Calculations on hexagonal Y₄ZnN₃ (space group P6₃/mmc) with r²SCAN yield a density of 5.60 g/cm³, an energy above competing phases of 97 meV/atom, a cohesive energy of 5.51 eV/atom and a states at Fermi level of 0.28 per eV per atom.
With r2SCAN+rVV10, harmonic, we obtain for hexagonal Y₄SnN₃ (space group P6₃/mmc) a lowest optical phonon at Γ (negative if imaginary) by r2SCAN of 41 cm⁻¹, a highest phonon at Γ without the LO shift by r2SCAN of 512 cm⁻¹, a lowest phonon among the waves that double the cell (negative if imaginary) by r2SCAN of 23 cm⁻¹, a most imaginary phonon (negative, or 0 if there is none) by r2SCAN of 0 cm⁻¹, a top of the phonon spectrum by r2SCAN of 514 cm⁻¹ and a mean phonon frequency by r2SCAN of 258 cm⁻¹.
With r2SCAN with independent particles and HSE06's gap, at long wavelengths, we obtain for orthorhombic Mg₃SeS₂ (space group Cmc2₁) (gap: HSE06, wavelength: 589, thickness: 500) a long-wave refractive index by independent particles of 2.01 and a long-wave birefringence by independent particles of 0.017.
With r²SCAN, we obtain for a neutral vacant Sn site (Va_{Sn}) in tetragonal YRu₄Sn₆ (space group I4̄2m) (Sn-rich) a formation energy of 3.0 eV.